compound & case & functional & remark & ¹¹⁵In quadrupolar coupling constant C_Q [MHz] \\
\hline
low-density amorphous InGaZnO$_4$ (5.24 g/cm³) & In atom (bonded to 5 O; 2.64 Å from the defect) at interstitial H (charge -1; as a hydroxyl; nearest metals In at 2.6 Å, In at 2.6 Å, Ga at 2.7 Å, Ga at 2.8 Å and In at 2.8 Å) & LAK on r²SCAN geometries & such values missed their lab check, which had only other elements; a learned potential made the glass; metals trap two of the electrons, and in HSE06 such forms are almost never as stable as charge +1 & 246 \\